DFT results

When HfGeSiTe6 in P2 is calculated with DFT-PBE, the crystallographic density Dx is 3.922 g/cm^3, the ⟨dNN⟩ is 2.603 Å, the lattice parameter a is 7.540 Å, the cell parameter along the b axis is 8.498 Å, the length of lattice vector c is 7.800 Å and the conventional-cell β is 117.7 degrees. When GeHfO4 in P-3m1, trigonal (P3m1-ordered, unlike-pair fraction 38%) is calculated with DFT-r2SCAN, the crystallographic density Dx is 3.485 g/cm^3, the ⟨dNN⟩ is 1.799 Å, the lattice parameter a is 5.907 Å and the length of lattice vector c is 19.88 Å. We ran DFT-PBE on Cu2CoNi in P2/m, monoclinic and found that its crystallographic density Dx is 8.852 g/cm^3, its ⟨dNN⟩ is 2.448 Å, its lattice parameter a is 2.451 Å, its cell parameter along the b axis is 4.218 Å, its length of lattice vector c is 4.455 Å and its conventional-cell β is 94.58 degrees. We ran DFT-PBE on PdNiSi in P3m1, trigonal and found that its crystallographic density Dx is 7.954 g/cm^3, its ⟨dNN⟩ is 2.342 Å, its lattice parameter a is 3.912 Å, its length of lattice vector c is 6.085 Å and its ⟨dNN⟩ (Pd site, 10-fold coordination) is 2.660 Å. We ran DFT-PBEsol on cubic perovskite LaScO3 in Pm-3m and found that its crystallographic density Dx is 5.907 g/cm^3, its ⟨dNN⟩ is 2.179 Å, its lattice parameter a is 4.025 Å and its d_min(Sc–any atom) is 2.012 Å. In the lab, LaScO3 (perovskite, Pnma) shows a density of 5.786 g/cm³ (from unit-cell volume). We ran DFT-PBEsol on bcc In and found that its crystallographic density Dx is 7.401 g/cm^3, its ⟨dNN⟩ is 3.223 Å, its lattice parameter a is 3.721 Å and its ⟨dNN⟩ (In site, 8-fold coordination) is 3.223 Å. In the lab, In (A6, I4/mmm) shows a density of 7.31 g/cm³ (298 K). When AuBi4 in P4/nbm, tetragonal is calculated with DFT-PBE, the crystallographic density Dx is 11.40 g/cm^3, the ⟨dNN⟩ is 3.047 Å, the lattice parameter a is 6.897 Å, the length of lattice vector c is 6.326 Å and the ⟨dNN⟩ (Au site, 8-fold coordination) is 3.047 Å. When LaF3 in Pm-3m is calculated with DFT-PBE, the crystallographic density Dx is 3.165 g/cm^3, the ⟨dNN⟩ is 2.342 Å, the lattice parameter a is 4.684 Å and the ⟨dNN⟩ (La site, 6-fold coordination) is 2.342 Å. When LaF3 (P-3c1) is measured, the density is 5.94 g/cm³ (given as specific gravity).